Formula  Symmetry  Functional  Mixing enthalpy (reference states: Al and Ni, both in space group Fm-3m) [meV per atom]
AlNi  C2/m, No. 12  MEAM (force field)  -450.1